DFT results

| Compound | Symmetry | Case | Method | Result |
|---|---|---|---|---|
| A-type yttrium oxide (112̄0) surface | - | 9.2 Å thick layer | DFT (PBE) | nearest-neighbor distance averaged over all atoms 2.208 Å; film thickness measured between the outermost atomic centers 7.601 Å; minimum nearest-neighbour distance 2.107 Å |
| Tl₂VCS (112̄0) surface | P6̄m2 | 3.5 Å thick layer | DFT (PBEsol) | nearest-neighbor distance averaged over all atoms 2.282 Å; film thickness measured between the outermost atomic centers 2.074 Å; minimum nearest-neighbour distance 1.805 Å |
| Ge2Sb2Te5 | Cm | (010) surface, 9.0 Å film | DFT (r2SCAN) | nearest-neighbor distance averaged over all atoms 2.780 Å; film thickness measured between the outermost atomic centers 6.509 Å; minimum nearest-neighbour distance 2.665 Å |
| Al₅NP₄ (100) surface | Imm2 | 5.6 Å thick layer | DFT (PBE) | nearest-neighbor distance averaged over all atoms 2.162 Å; film thickness measured between the outermost atomic centers 4.374 Å; minimum nearest-neighbour distance 1.823 Å |
| MoAl₅ (101̄0) surface | P6₃22 | 4.3 Å thick layer | DFT (PBE) | nearest-neighbor distance averaged over all atoms 2.651 Å; film thickness measured between the outermost atomic centers 2.978 Å; minimum nearest-neighbour distance 2.619 Å |
| chalcopyrite magnesium silicon nitride (110) surface | - | 9.8 Å thick layer | DFT (PBE) | nearest-neighbor distance averaged over all atoms 1.806 Å; film thickness measured between the outermost atomic centers 8.567 Å; minimum nearest-neighbour distance 1.645 Å |
| double perovskite MgLa₂TiO₆ (010) surface | - | 8.4 Å thick layer | DFT (PBEsol) | nearest-neighbor distance averaged over all atoms 2.020 Å; film thickness measured between the outermost atomic centers 7.468 Å; minimum nearest-neighbour distance 1.837 Å |
| Ge₄H | - | isolated sheet, Cl-terminated in place of the outermost H | DFT (PBEsol) | nearest-neighbor distance averaged over all atoms 2.339 Å; thickness t measured between outermost atomic centres 14.94 Å; substituent–host NN distance in the slab 2.165 Å |